wurtzite GaN (P63mc), Ni on Ga's site, charge -1, 2 unpaired electrons, no free-carrier scattering, 1e20 defects/cm³, averaged over directions
functional: r²SCAN + T-matrix and Boltzmann transport
remark: this method missed its lab check on dopants that give free carriers; the defect's scattering is probably a little low; leaves out scattering by the defect's spin or reorientation
lattice thermal conductivity κ$_L$ at 200 K: 185 W m-1 K-1
lattice thermal conductivity κ$_L$ at 400 K: 104 W m-1 K-1
lattice thermal conductivity κ$_L$ at 600 K: 74.5 W m-1 K-1

beta-silicon nitride, substitutional vanadium on the silicon site, direction-averaged, q = +1, n$_{def}$ = 1e20 cm⁻³, carrier-phonon scattering not included
functional: r²SCAN + T-matrix and Boltzmann transport
remark: this method missed its lab check on dopants that give free carriers; the defect's scattering is probably a little low; this method makes the pure crystal's conductivity far too high
lattice thermal conductivity κ$_L$ at 200 K: 184 W m-1 K-1
lattice thermal conductivity κ$_L$ at 400 K: 91.5 W m-1 K-1
lattice thermal conductivity κ$_L$ at 600 K: 61.7 W m-1 K-1

indium gallium zinc oxide (R3m), Ag$_{Ga}$, ordered model, q = 0, defect density 1e20 cm⁻³, orientational average
functional: PBEsol (partly with r²SCAN force constants) + T-matrix and Boltzmann transport
remark: the same calculation in r2SCAN missed its lab check; the real, disordered material conducts heat much less well
lattice thermal conductivity κ$_L$ at 200 K: 29.6 W m-1 K-1
lattice thermal conductivity κ$_L$ at 400 K: 13.5 W m-1 K-1
lattice thermal conductivity κ$_L$ at 600 K: 8.88 W m-1 K-1

diamond cubic Si (Fd-3m), Mo on Si's site, charge -1, 1 unpaired electron, no free-carrier scattering, 1e20 defects/cm³
functional: HSE06 (partly with r²SCAN force constants) + T-matrix and Boltzmann transport
remark: the same calculation in r2SCAN missed its lab check on dopants that give free carriers; leaves out scattering by the defect's spin or reorientation; from a small supercell, whose images affect the defect strongly; the force constants are rough
lattice thermal conductivity κ$_L$ at 200 K: 109 W m-1 K-1
lattice thermal conductivity κ$_L$ at 400 K: 60.9 W m-1 K-1
lattice thermal conductivity κ$_L$ at 600 K: 43.5 W m-1 K-1

4H-silicon carbide, Ga$_{C}$, 4H, 1×10²⁰ cm⁻³ neutral defects on hexagonal carbon sites, each with 1 unpaired electron, isotropic average
functional: r²SCAN + T-matrix and Boltzmann transport
remark: this method missed its lab check; leaves out scattering by the defect's spin or reorientation; rough, as its electronic state depends on the k-points
lattice thermal conductivity κ$_L$ at 200 K: 198 W m-1 K-1
lattice thermal conductivity κ$_L$ at 400 K: 101 W m-1 K-1
lattice thermal conductivity κ$_L$ at 600 K: 72.5 W m-1 K-1

alpha-alumina (R$\bar{3}$c), Si$_{i}$, direction-averaged, q = +2, n$_{def}$ = 1e20 cm⁻³, carrier-phonon scattering not included
functional: r²SCAN + T-matrix and Boltzmann transport
remark: this method missed its lab check on dopants that give free carriers; the defect's scattering is probably a little low
lattice thermal conductivity κ$_L$ at 200 K: 40.3 W m-1 K-1
lattice thermal conductivity κ$_L$ at 400 K: 19.5 W m-1 K-1
lattice thermal conductivity κ$_L$ at 600 K: 13.8 W m-1 K-1

bixbyite indium oxide (Ia$\bar{3}$), Ir$_{In}$, S$_6$-symmetric In site, q = +1, 1 unpaired electron(s), no free-carrier scattering, 1×10²⁰ cm⁻³
functional: HSE06 (partly with r²SCAN force constants) + T-matrix and Boltzmann transport
remark: the same calculation in r2SCAN missed its lab check on dopants that give free carriers; the defect's scattering is probably a little low; leaves out scattering by the defect's spin or reorientation
lattice thermal conductivity κ$_L$ at 200 K: 20.1 W m-1 K-1
lattice thermal conductivity κ$_L$ at 400 K: 8.92 W m-1 K-1
lattice thermal conductivity κ$_L$ at 600 K: 6.04 W m-1 K-1